{"compound": "HCOOH adsorbed on ethylbenzene-precovered Mo(321) (1.2 PhEt/nm²)", "system": "1.67 nm² cell, PhEt: ethylbenzene", "method": "r2SCAN+rVV10//rev-vdW-DF2", "remark": "the same calculation in rev-vdW-DF2 missed its lab check on clean surfaces", "adsorption energy (negative if bound) [eV]": -2.13}
{"compound": "Ru(chd)(CO)3 adsorbed on Ru(0001) precovered with 3.8 CO per nm²", "system": "1.59 nm² cell, chd: 1,3-cyclohexadiene", "method": "RPBE//rev-vdW-DF2", "remark": "the same calculation in rev-vdW-DF2 missed its lab check on clean surfaces", "adsorption energy (negative if bound) [eV]": -0.81, "change in adsorption energy from the clean surface (positive if weaker) [eV]": 0.39}
{"compound": "CHF3 on bare tetragonal rutile SnO2(110)", "system": "adsorbed without dissociation, 0.78/nm²", "method": "HSE06-D3//r2SCAN+rVV10", "remark": "not checked against measurements; depends on the slab's thickness", "adsorption energy (negative if bound) [eV]": -0.61}
{"compound": "PtF6 on the Si-terminated PtSi(011) surface (axes b < a < c) with a precoverage of 17.7 Pt per nm²", "system": "A = 1.58 nm²", "method": "RPBE//rev-vdW-DF2", "remark": "the same calculation in rev-vdW-DF2 missed its lab check on clean surfaces", "adsorption energy (negative if bound) [eV]": -2.70}
{"compound": "cyclo[CH2CH2CH2CHCH] adsorbed on Al/Cu-terminated η2-CuAl(001) (axes b < c < a)", "method": "RPBE//rev-vdW-DF2", "remark": "the same calculation in rev-vdW-DF2 missed its lab check", "adsorption energy (negative if bound) [eV]": -0.38, "formation energy (against CH4(g) and H2(g)) [eV]": 4.99}
{"compound": "(CH3)3CNH2* on Ir(111) bearing 2.5 pre-adsorbed N,N′-dimethylacetamidinate (Me-amd) ligands per nm²", "system": "1.61 nm² cell, Me-amd: N,N'-dimethylacetamidinate", "method": "RPBE//rev-vdW-DF2", "remark": "the same calculation in rev-vdW-DF2 missed its lab check on clean surfaces", "adsorption energy (negative if bound) [eV]": 0.89}
{"compound": "EtSH adsorbed on AlN(10-10), with one NH2 on each top Al and one H on each top N", "system": "adsorbed without dissociation, 1.08/nm²", "method": "r2SCAN+rVV10", "remark": "not checked against measurements", "adsorption energy (negative if bound) [eV]": -0.47}
{"compound": "NH2 adsorbed on fluorinated bixbyite In2O3(111) with 10.1 F per nm²", "system": "adsorbed without dissociation, 0.56/nm²", "method": "rev-vdW-DF2//r2SCAN+rVV10", "remark": "not checked against measurements; a self-trapped state could be lower; the gap nearly closes, so it's sensitive to the cell and method; one of several forms of this termination; a bond of the surface opens", "adsorption energy (negative if bound) [eV]": -1.75}
{"compound": "F2 on GaN(0001) terminated by a 3:1 mix of NH2 and NH3 on the top Ga atoms", "system": "adsorbed without dissociation, 0.95/nm²", "method": "HSE06-D3//r2SCAN+rVV10", "remark": "not checked against measurements; the slab has an unscreened polarization field; at best metastable, as a reacted form is lower in r2SCAN+rVV10", "adsorption energy (negative if bound) [eV]": 0.00}
{"compound": "Al(C2H5)2(dmap) adsorbed on Al-terminated Ni2Al3(10-11)", "system": "dmap: 1-dimethylamino-2-propoxide", "method": "optB88-vdW//rev-vdW-DF2", "remark": "the same calculation in rev-vdW-DF2 missed its lab check", "adsorption energy (negative if bound) [eV]": -2.06, "formation energy (against Al(s), CH4(g), H2O(g), NH3(g) and H2(g)) [eV]": 3.40}
{"compound": "AlI3 adsorbed on Al/Sc-terminated Al3Sc(111) precovered with 8.6 Cl per nm²", "system": "1.16 nm² cell", "method": "rev-vdW-DF2", "remark": "this method missed its lab check on clean surfaces", "adsorption energy (negative if bound) [eV]": -0.73}
{"compound": "W(NtBu)2(NMe2)2 adsorbed on bare Pd(111)", "system": "adsorbed without dissociation, 0.61/nm²", "method": "rev-vdW-DF2", "remark": "the same calculation in r2SCAN+rVV10 missed its lab check", "adsorption energy (negative if bound) [eV]": -2.68}
{"compound": "H2 adsorbed on the N-precovered (9.6 nm⁻²), Si-terminated (112) surface of tetragonal WSi2", "system": "A = 1.24 nm²", "method": "optB88-vdW//rev-vdW-DF2", "remark": "the same calculation in rev-vdW-DF2 missed its lab check on clean surfaces; the surface itself rearranges; the layer rearranges into a lower form than its reference; may include a further rebuilding of the surface", "adsorption energy (negative if bound) [eV]": -0.12, "change in adsorption energy from the clean surface (positive if weaker) [eV]": -0.04}
{"compound": "additional CH3 adsorbed on Al/Ni-terminated NiAl(110) precovered with 7.5 CH3 per square nanometre", "system": "A = 0.94 nm²", "method": "r2SCAN+rVV10//rev-vdW-DF2", "remark": "the same calculation in rev-vdW-DF2 missed its lab check on clean surfaces; the layer rearranges into a lower form than its reference", "adsorption energy (negative if bound) [eV]": -1.84, "change in adsorption energy from the clean surface (positive if weaker) [eV]": -0.15}
{"compound": "Si2H6 adsorption complex on an isolated two-dimensional WS2 single layer", "system": "adsorbed without dissociation, 0.72/nm²", "method": "HSE06-D3//r2SCAN+rVV10", "remark": "not checked against measurements", "adsorption energy (negative if bound) [eV]": -0.53}
{"compound": "SiF4 on the Si-terminated IrSi(011) surface (axes b < a < c) with a precoverage of 5.1 Cl per nm²", "system": "A = 1.57 nm²", "method": "optB88-vdW//rev-vdW-DF2", "remark": "the same calculation in rev-vdW-DF2 missed its lab check on clean surfaces", "adsorption energy (negative if bound) [eV]": -0.31, "change in adsorption energy from the clean surface (positive if weaker) [eV]": 0.00}